DFT results

HgZn₄S₅ [I-4m2]; PBEsol; second-order elastic constant C13: 63.36 GPa; second-order elastic constant C33: 101.0 GPa; second-order elastic constant C44: 40.32 GPa; Poisson's ratio (Voigt–Reuss–Hill average): 0.327; longitudinal wave velocity of the polycrystalline aggregate: 4.733 km/s; transverse sound velocity v_t of the polycrystalline aggregate: 2.402 km/s
Cd₃Zn₃S₂Se₄ [P3m1]; PBEsol; second-order elastic constant C13: 40.69 GPa; second-order elastic constant C33: 112.2 GPa; second-order elastic constant C44: 17.64 GPa; Poisson's ratio (Voigt–Reuss–Hill average): 0.344; longitudinal wave velocity of the polycrystalline aggregate: 4.073 km/s; transverse sound velocity v_t of the polycrystalline aggregate: 1.988 km/s